Computed values

Task: estimate the r2SCAN+rVV10 result for I₄KNbO (No. 5).
Answer: distance between the nearest niobium and oxygen atoms 1.76 Å, distance between the nearest niobium and iodine atoms 2.78 Å and distance between the nearest potassium and iodine atoms 3.52 Å

Q: What does r²SCAN give for AgBa₂Ca (No. 99)?
A: The distance between the nearest calcium and silver atoms is 3.22 Å, the distance between the nearest barium and silver atoms is 3.56 Å and the Ba–Ba nearest-neighbor distance is 4.01 Å.

Task: estimate the r²SCAN result for Al₉CaIr₂ (No. 141).
Answer: distance between the nearest iridium and aluminum atoms 2.59 Å and distance between the nearest calcium and aluminum atoms 3.29 Å

Q: What does r2SCAN+rVV10 give for NdSe₆Tl₃Y₂ (No. 12)?
A: The distance between the nearest yttrium and selenium atoms is 2.87 Å, the distance between the nearest neodymium and selenium atoms is 2.95 Å and the distance between the nearest thallium and selenium atoms is 3.26 Å.

Task: estimate the r2SCAN+rVV10 result for Ag₂NiSe₄V (No. 111).
Answer: distance between the nearest nickel and selenium atoms 2.31 Å, distance between the nearest vanadium and selenium atoms 2.38 Å and distance between the nearest silver and selenium atoms 2.59 Å

Q: What does r2SCAN+rVV10 give for CaC18 (P-62m)?
A: The C–C nearest-neighbor distance is 1.42 Å and the distance between the nearest calcium and carbon atoms is 2.67 Å.

Q: What does r2SCAN+rVV10 give for In4SnSe4 (Pa-3)?
A: The distance between the nearest indium and selenium atoms is 2.61 Å and the distance between the nearest indium and tin atoms is 2.81 Å.

Q: What does r²SCAN give for LaRu2Ga5 (Immm)?
A: The distance between the nearest ruthenium and gallium atoms is 2.39 Å and the distance between the nearest lanthanum and gallium atoms is 3.33 Å.